Calculated properties

Calculations on Al2 As2 Ga1 P1 [I-4m2] with GGA-PBEsol (remark: without LO-TO splitting) yield a maximum zone-center phonon frequency (no LO-TO splitting) of 415 cm⁻¹.
Calculations on YLuNbAsO8 [I-4m2] with GGA-PBEsol yield an E_f of -2.76 eV/atom.
Calculations on In2AlGaSe4 [Cm] with PET-OMAD-S+D3(BJ) (machine-learned potential) (remark: doubtful: it relaxed to a cell whose proportions differ from the given one's by over 8%) yield an E_f of -0.50 eV/atom.
Calculations on Cu2 S1 Te1 [P-4m2] (+0.8% biaxial strain in the (100) plane) with MACE-MPA-0 (machine-learned potential) yield a strain energy per atom of 0.572 meV atom⁻¹ and an average in-plane stress (tensile positive) of 0.523 GPa.
With GGA-PBEsol, we obtain for Hf1 O9 Sr3 Ti2 [P-3m1] a B0 of 178 GPa.
With r²SCAN, we obtain for As2 Cs1 Mg2 Na1 [P4mm] a computed Eg of 1.22 eV.
Calculations on C2 Co1 Sc1 [Amm2] with LDA yield an electronic DOS in a window of about ±0.4 eV centered on the Fermi energy of 0.438 states/eV per atom.
Calculations on Al2 Ru1 W1 [Amm2] with PET-OMat-S (machine-learned potential) (remark: without LO-TO splitting) yield a maximum zone-center phonon frequency (no LO-TO splitting) of 393 cm⁻¹.
With GGA-PBEsol, we obtain for As2 Bi1 La3 [P-3m1] (on the lattice of Y3As2Bi) a computed Eg of 0.00 eV.
Calculations on Zr4AuGe [I422] with HSE06 yield a lowest ω_opt(Γ) (< 0 if imaginary) of 68.76 cm⁻¹.
Calculations on Mo1 S2 Te2 Ti1 [P3m1] with HSE06+D3(BJ) yield a computed lowest direct bandgap of 0.938 eV, a Hill-averaged shear modulus GH of 36.45 GPa, a Young's modulus (Voigt–Reuss–Hill average) of 90.60 GPa, an elastic modulus C11 of 166.4 GPa, an elastic modulus C12 of 46.99 GPa and an elastic modulus C13 of 18.37 GPa.
Calculations on Al3 As1 P2 [P3m1] (+0.75% uniaxial strain along [1-100]) with WC yield a V/N of 21.4 Å^3/atom.
With DD-r2SCANH, we obtain for Cs2 S1 Se3 Sr1 Zn2 [Cm] a computed Eg of 3.62 eV.
With r²SCAN, we obtain for Cd5 Pt1 [P-62m] an electron-phonon resistivity at 300 K of 8.8 micro-ohm cm.
With SevenNet-l3i5+D3(BJ) (machine-learned potential), we obtain for N1 Nb1 O2 Sr1 [I4cm] (-1% uniaxial strain along [110]) a lowest ω_opt(Γ) (< 0 if imaginary) of 103.9 cm⁻¹.
With r²SCAN, we obtain for WIr2Ni [I4/mmm] a V/N of 13.7 Å^3/atom.